Computed values

optB88-vdW//r2SCAN+rVV10 gives the reaction O-H* + MoOCl4 → O-MoOCl3* + HCl at a full inhibitor layer of bis(dimethylamino)dimethylsilane (bound by SiMe2(NMe2)2 + H* → SiC4H12N* + C2H7N; 1.8 per nm²) on amorphous Al2O3 with 7.2 OH per nm² (1.11 nm² cell) (remark: not checked against measurements; one patch of a glass that a learned potential made; the slab has a lower form) a reaction energy from the separated reactants to the separated products of -0.43 eV.
HSE06-D3(BJ)//r2SCAN+rVV10 gives the etch step (*O)3SnF + HF(g) + H2O(g) → (*O)2SnF2···*OH + H2O(g) (HF adding across the Sn-O back bond, with H2O as the proton's relay; Sn in place of the reacting Si atom) on OH-terminated SiO2(101) (α-cristobalite, single silanols, 4.9 OH nm⁻²) (in-plane cell area of 1.63 nm²) a theoretical initial thin-slab band gap including surface states of 6.21 eV, a vacuum-referenced highest occupied eigenvalue of the slab prior to the step of -9.18 eV, a vacuum-referenced lowest unoccupied eigenvalue of the slab prior to the step of -2.97 eV, a theoretical Eg (thin slab with surface states, after the step, any gaseous product desorbed) of 6.08 eV, a highest occupied energy level of the slab relative to vacuum after the reaction step and removal of any gaseous product of -9.28 eV and a lowest unoccupied energy level of the slab relative to vacuum after the reaction step and removal of any gaseous product of -3.20 eV.